Crystal; Symmetry; System; Functional; Remark; Result
ordered In0.2Al0.8P0.2Sb0.8; I-4, No. 82; -; DFT (r2SCAN); -; reciprocal of the direction-averaged inverse hole effective mass 0.237 m₀
Sr2UP2O10; C2/m, No. 12; -; HLE16; doubtful; reciprocal of the direction-averaged inverse hole effective mass 4.620 m₀
Pb3CdS2Se2; R3m, No. 160; -; DFT-PBEsol; -; reciprocal of the direction-averaged inverse hole effective mass 0.251 m₀
GaAlB2As4; Ima2; -; DFT (r2SCAN); -; "reciprocal of the direction-averaged inverse hole effective mass 0.205 m₀; ΔE relative to the Amm2 configuration 15.63 meV per atom"
ordered Cs0.5K0.25Rb0.25Mg0.5Cd0.5Sb; Fmm2, No. 42; +1.2% uniaxial strain along [100]; TASK; -; reciprocal of the direction-averaged inverse hole effective mass 0.467 m₀
C4H12F4O2S2Pb2; P-1, No. 2; at 4.5 GPa; DFT (LDA); -; reciprocal of the direction-averaged inverse hole effective mass 3.211 m₀
Rb3NbSe3Te; Cc, No. 9; -; DFT (r2SCAN); -; "reciprocal of the direction-averaged inverse hole effective mass 1.925 m₀; ΔE relative to the R3m configuration 1.183 meV per atom"
Zn2GeTe4; I-42m, No. 121; -; DFT-PBEsol; -; reciprocal of the direction-averaged inverse hole effective mass 0.210 m₀
ordered RbTe0.75Se0.25; Pm, No. 6; +3% biaxial strain in the (001) plane, other dimensions held; rMS-RPBEl; -; reciprocal of the direction-averaged inverse hole effective mass 0.823 m₀
Al3Ga3S6TeSe2; Cm, No. 8; +1% biaxial strain in the (001) plane; DFT-PBEsol; -; "reciprocal of the direction-averaged inverse hole effective mass 0.748 m₀; E_strain 0.908 meV per atom; ⟨σ_∥⟩ (tension positive) 0.737 GPa"
Sr2GeO4; Fddd, No. 70; -; DFT (r2SCAN); doubtful; reciprocal of the direction-averaged inverse hole effective mass 1.872 m₀
Zr2N2Te; Immm, No. 71; -; SCAN+rVV10; -; reciprocal of the direction-averaged inverse hole effective mass 0.685 m₀
Sr4MgSe5 (strontium magnesium selenide); I4/mmm, No. 139; on the lattice of Sr4MgS5; DFT (r2SCAN); -; reciprocal of the direction-averaged inverse hole effective mass 0.479 m₀
Ti2Pd2GaSb (titanium palladium gallium antimonide); Ama2, No. 40; -; DFT (r2SCAN); -; "reciprocal of the direction-averaged inverse hole effective mass 0.930 m₀; ΔE relative to the I-42d configuration -2.205 meV per atom"
cubic CaSiO3 perovskite; Pm-3m, No. 221; -0.75% biaxial strain in the (001) plane; DFT (LDA); -; reciprocal of the direction-averaged inverse hole effective mass 0.878 m₀
AlLuO3 (aluminum lutetium oxide); R-3c, No. 167; -; SCAN; -; reciprocal of the direction-averaged inverse hole effective mass 1.036 m₀